| Crystal | Symmetry | System | Functional | Result |
|---|---|---|---|---|
| TaTiW2 | Pm-3m | - | EAM (force field) | shear modulus (VRH average) 99.99 GPa; aggregate Young's modulus Y (VRH) 260.1 GPa; Γ-point frequency of the computational cell's topmost phonon branch 266.7 cm^-1; relative energy E_rel (reference: Fm-3m ordering) -25.01 meV per atom; Poisson's ratio (Hill) 0.300; speed of sound (longitudinal, polycrystalline) 4.864 km s⁻¹ |
| Ir5Pd | Cmmm, No. 65 | - | SevenNet-l3i5 (machine-learned potential) | shear modulus (VRH average) 101.6 GPa; aggregate Young's modulus Y (VRH) 275.0 GPa; Poisson's ratio (Hill) 0.353; speed of sound (longitudinal, polycrystalline) 4.722 km s⁻¹; S-wave velocity of the polycrystalline material 2.247 km s⁻¹; Debye temperature derived from elastic moduli 307.3 K |
| FeRh4AuGa2 | P4/mmm, No. 123 | - | PET-OMat-S (machine-learned potential) | shear modulus (VRH average) 53.04 GPa; aggregate Young's modulus Y (VRH) 145.3 GPa; elastic tensor component C11 270.8 GPa; elastic tensor component C12 110.8 GPa; elastic tensor component C13 175.7 GPa; elastic tensor component C33 212.8 GPa |
| HgZn5Se2Te4 | P3m1, No. 156 | - | PET-MAD-S 1.6 (machine-learned potential) | shear modulus (VRH average) 22.82 GPa; aggregate Young's modulus Y (VRH) 59.22 GPa; elastic tensor component C11 78.17 GPa; elastic tensor component C12 34.09 GPa; elastic tensor component C13 28.72 GPa; elastic tensor component C33 100.5 GPa |
| Ti3Pt4Bi4 | I-42m | - | PET-OMAD-S (machine-learned potential) | shear modulus (VRH average) 35.01 GPa; aggregate Young's modulus Y (VRH) 94.97 GPa; elastic tensor component C11 149.9 GPa; elastic tensor component C12 93.48 GPa; elastic tensor component C13 92.85 GPa; elastic tensor component C33 136.3 GPa |
| KScTe2 | R-3m, No. 166 | at the lattice parameters of RbScTe2 | PET-OMat-S (machine-learned potential) | shear modulus (VRH average) 15.52 GPa; aggregate Young's modulus Y (VRH) 38.07 GPa; elastic tensor component C11 49.26 GPa; elastic tensor component C12 11.77 GPa; elastic tensor component C13 10.97 GPa; elastic tensor component C33 43.20 GPa |
| IrNiFe2Ag3 | Cm, No. 8 | - | SevenNet-l3i5 (machine-learned potential) | shear modulus (VRH average) 34.25 GPa; aggregate Young's modulus Y (VRH) 95.03 GPa; Poisson's ratio (Hill) 0.388; speed of sound (longitudinal, polycrystalline) 4.132 km s⁻¹; S-wave velocity of the polycrystalline material 1.770 km s⁻¹; Debye temperature derived from elastic moduli 242.1 K |
| Ni4CuAl3 | P4/mmm, No. 123 | - | PET-OMat-S (machine-learned potential) | shear modulus (VRH average) 44.67 GPa; aggregate Young's modulus Y (VRH) 122.8 GPa; elastic tensor component C11 276.0 GPa; elastic tensor component C12 55.18 GPa; elastic tensor component C13 160.2 GPa; elastic tensor component C33 166.2 GPa |